We ran DD-PBE0 on HSE06 geometries on N on O's site next to interstitial Li in wurtzite ZnO [P63mc] (charge +1, spin 1/2, about Cs symmetry, nucleus: Zn with 3 O at 1.93 to 1.94 Å and 1 N at 2.18 Å, 2.18 Å from the atom with the most spin) (remark: the isotropic part lacks core polarization) and found that its isotropic part of the zinc-67 hyperfine coupling is -14.2 MHz and its ⁶⁷Zn anisotropic hyperfine constant b (A∥ = a + 2b) is 9.17 MHz.